DFT results

compound; case; method; remark; result
interstitial H in non-crystalline In-Ga oxide of metal ratio In:Ga = 1:2; sample of 32 electron-trapping sites, Fermi energy at the conduction band edge; HISS; a learned potential made the glass; "percentage of sites with q = +1 as the lowest-energy charge state 84 %; percentage of sites with q = -1 as the lowest-energy charge state 16 %"
interstitial H in non-crystalline In-Zn oxide of metal ratio In:Zn = 1:5; sample of 23 electron-trapping sites, Fermi energy at the conduction band edge; HSE06 (relaxed in HSE06); a learned potential made the glass; percentage of sites with q = +1 as the lowest-energy charge state 100 %